First-principles data

HSE06 gives Ca7Mo4O19 (C2/m) a theoretical VBM–CBM gap of 3.32 eV.

r2SCAN gives Sr7CaMn4Fe4O24 (R3m) a modulus of rigidity (G) of 105 GPa and an elastic modulus (E) of 264 GPa.

r²SCAN0 gives O28Sc8Si7Tc (Cm) a formation energy from the elements of -3.39 eV per atom.

r²SCAN+rVV10 predicts that Sr2ZnAsN (P21/m) has a formation energy from the elements of -1.02 eV per atom.

r²SCAN+rVV10 predicts that Cs2HgSiTe4 (I-42m) has a modulus of rigidity (G) of 9 GPa and an elastic modulus (E) of 24 GPa.

r2SCAN gives the (11-23) surface of CaAcIn (P63/mmc) a workfunction of 2.91 eV.

r2SCAN predicts that Ti3Co4Zn (R-3m) has a max. atomic moment of 1.16 μ_B, a saturation magnetisation μ_0M_s of 0.23 T, an abs(P(EF)) of 96 % and a FM stabilisation energy against the most favourable competing order of 18 meV per magnetic atom.

r²SCAN+U predicts that MgMo2O4 (1 0 0) (Fd-3m) has an IP of 4.00 eV.

r²SCANh gives BiGeTe3 (P-31m) a theoretical VBM–CBM gap of 1.14 eV.

r2SCAN predicts that GeHf2Mn3 (P63/mmc) has a ρ of 10.23 g cm⁻³, an energy relative to the most stable decomposition products of 50 meV atom⁻¹, an atomization energy per atom of 4.74 eV per atom and a DOS at EF of 0.47 per eV per atom.

r2SCAN predicts that Ti63Fe (Fmm2) has a ρ of 4.63 g cm⁻³, an energy relative to the most stable decomposition products of 37 meV atom⁻¹, an atomization energy per atom of 4.66 eV per atom and a DOS at EF of 0.83 per eV per atom.

r²SCAN+rVV10 predicts that Cd4BeSe5 (I-4) has a formation energy from the elements of -0.76 eV per atom.